With PET-OMAD-S (machine-learned potential), we obtain for Hf4ZrRh [P4/mmm] (remark: without LO-TO splitting) a top zone-centre optical mode of 147 cm⁻¹.
With SG4, we obtain for Ba4In4AsP3 [Pm] a mean density of states in a window of roughly ±0.4 eV centred on E<sub>F</sub> of 0.231 states/eV per atom.
With PBEsol, we obtain for TiSi<sub>2</sub>O<sub>6</sub> [C2] (+1.8% shear strain between [001] and [010]) a theoretical lowest direct bandgap of 4.400 eV.
With LDA, we obtain for SnNiAuAg [P3m1] (at 10 GPa) a mean density of states in a window of roughly ±0.2 eV centred on E<sub>F</sub> of 0.393 states/eV per atom.
With HSE06, we obtain for Sn<sub>2</sub>CuPd<sub>2</sub>Au [P3m1] a theoretical band gap of 0.00 eV.
With HSE06, we obtain for C<sub>6</sub>Cl<sub>4</sub>Se<sub>6</sub>Ru<sub>2</sub> [C2/m] (at 2 GPa) a theoretical band gap of 2.11 eV.
Calculations on CuSrAs [I4<sub>1</sub>md] with PET-OMat-S (machine-learned potential) yield an atomic volume of 22.8 A^3/atom.
Calculations on Cu<sub>2</sub>Ca<sub>2</sub>PAs [P-6m2] with PBEsol yield a reflectance at 589 nm of 50.36 %, an optical constant n at 589 nm of 4.466, an optical extinction coefficient at a wavelength of 589 nm of 2.471, an optical constant n at 193 nm of 1.772 and an optical extinction coefficient at a wavelength of 193 nm of 2.004.
With LDA, we obtain for CsRbWO4 [I-4] (on the lattice of CsRbOsO4) a conduction-band effective mass of 0.62 mₑ.
Calculations on MgHg3Se4 [C2/m] with optPBE-vdW yield a ΔH<sub>f</sub> of -0.33 eV per atom.
Calculations on Zn<sub>6</sub>MgSe<sub>5</sub>Te<sub>2</sub> [R3m] with PBEsol (remark: doubtful: the gap is so narrow that the bands may be inverted) yield a hole effective mass (harmonic mean over directions) of 0.275 mₑ.
With PET-OMAD-S (machine-learned potential), we obtain for HfAu<sub>2</sub>S<sub>2</sub>Se [C2/m] an atomic volume of 23.8 A^3/atom.
With MACE-MPA-0 (machine-learned potential), we obtain for Co<sub>7</sub>Nb<sub>2</sub> [C2/m] (+0.8% biaxial strain in the (100) plane) an atomic volume of 12.3 A^3/atom.
With SevenNet-0 (machine-learned potential), we obtain for MgGeN<sub>2</sub> (magnesium germanium nitride) [R-3m] a compression modulus of 187 GPa.
With PBEsol, we obtain for Al<sub>4</sub>CuCo<sub>2</sub>Ru [I4/mmm] a mean density of states in a window of roughly ±0.2 eV centred on E<sub>F</sub> of 0.371 states/eV per atom.
With HSE06+D3(BJ), we obtain for Re3S3SeTe2 [Cm] a theoretical band gap of 0.48 eV.
With HSE06, we obtain for InAlSe2 [I-42d] (at 1 GPa) a theoretical lowest direct bandgap of 2.234 eV and a hole effective mass (harmonic mean over directions) of 0.428 mₑ.
Calculations on Co3Ag2Cu [C2/m] with SevenNet-0 (machine-learned potential) (remark: doubtful: it relaxed to a cell whose proportions differ from the given one's by over 8%; without LO-TO splitting) yield a top zone-centre optical mode of 265 cm⁻¹.
With HSE06+D3, we obtain for LaFCl<sub>2</sub> [R3m] (+0.5% uniaxial strain along [1-100]) a conduction-band effective mass of 1.27 mₑ.
Calculations on P4SO6 [P21/c] (at 1 GPa) with r2SCAN+rVV10 yield a conduction-band effective mass of 1.28 mₑ.
With PET-OMAD-S (machine-learned potential), we obtain for RhV<sub>7</sub> [Im-3m] a lowest ω<sub>opt</sub>(Γ) (< 0 if imaginary) of 172.9 cm⁻¹.
Calculations on SnCuNi<sub>2</sub> [P4/mmm] with r2SCAN yield a ΔH<sub>f</sub> of -0.07 eV per atom.
Calculations on PtFe<sub>7</sub> [I4/mmm] with PBEsol yield an elastic modulus C<sub>13</sub> of 160.6 GPa, an elastic modulus C<sub>33</sub> of 280.6 GPa, an elastic modulus C<sub>44</sub> of 123.4 GPa, a maximum site-projected spin moment of 2.663 μ_B, a Poisson's ratio (Hill) of 0.302 and a longitudinal sound velocity v<sub>l</sub> (polycrystalline) of 5.517 km s⁻¹.
With PET-OMAD-S (machine-learned potential), we obtain for WMo<sub>3</sub>Ta<sub>4</sub> [P4/mmm] an atomic volume of 16.4 A^3/atom.
Calculations on Ga<sub>2</sub>Al<sub>2</sub>InN<sub>3</sub>As<sub>2</sub> [Cm] with SevenNet-l3i5 (machine-learned potential) yield a ΔH<sub>f</sub> of -0.34 eV per atom.
Calculations on MgZnS2 [P-4m2] (+1.5% biaxial strain in the (001) plane, other dimensions held) with HSE06 yield a lowest ω<sub>opt</sub>(Γ) (< 0 if imaginary) of 115.2 cm⁻¹.
Calculations on AlCu<sub>3</sub>Ni [I4mm] with SevenNet-l3i5 (machine-learned potential) yield a lowest ω<sub>opt</sub>(Γ) (< 0 if imaginary) of 121.6 cm⁻¹.
With PBEsol, we obtain for CuPtCo<sub>3</sub> [R3m] (at 5 GPa) an atomic volume of 11.6 A^3/atom.
Calculations on HfBa<sub>3</sub>GeO<sub>7</sub> [I4mm] with SCAN yield a conduction-band effective mass of 0.61 mₑ.
With GAM, we obtain for RuCo2NiSi2 [P3m1] an atomic volume of 11.0 A^3/atom.
With r2SCAN+rVV10, we obtain for CI<sub>2</sub>Se<sub>4</sub> [Pna2<sub>1</sub>] (at 6 GPa) a conduction-band effective mass of 0.35 mₑ.
Calculations on Ga6PAs5 [C2] (+3% uniaxial strain along [100]) with SevenNet-0 (machine-learned potential) yield a strain energy of 4.463 meV atom⁻¹ and a σ (uniaxial, tension positive) of 2.076 GPa.